PBEsol+DMFT predicts that a neutral Ge vacancy in LaCoGe (P4/nmm) (24-atom cell) has a largest lasting moment of a d shell in the paramagnet of 0.346 μB and a largest instantaneous moment of a d shell of 1.470 μB.
DFT-r2SCAN gives Nb4GaC2 (R-3m) a lattice constant a of 3.139 Å and a lattice constant c of 35.36 Å.
DFT-r2SCAN predicts that ordered MoIn0.5Ga0.5O4 (No. 44) has a volume of 11 Å³ per atom.
DFT-HSE06 predicts that Ni replacing Co in La5Co2Te (No. 69) (site fraction 1/8) (remark: doubtful: the cells may differ in a second way, such as a distortion that only some of them made, so their differences needn't come from the stated change) has a substitution energy of -1.5 eV.
vdW-DF2 gives a (100) slab of LaZn3Si (No. 107) (film thickness 6.2 Å) a work function of 3.3 eV.
MACE-MPA-0 (machine-learned potential) gives ordered Nb0.6Ta0.4N (No. 8) a formation energy of -1.1 eV per atom.
DFT-HSE06 gives a (010) slab of Ca2C2At (No. 15) (film thickness 8.5 Å) (remark: doubtful: it includes the strain energy of another functional's geometry) a surface energy of 0.6 J/m².
PET-OMat-S (machine-learned potential) predicts that Al replacing Ge in SrCo3Ge2 (No. 191) (site fraction 1/12) has a substitution energy of 0.3 eV.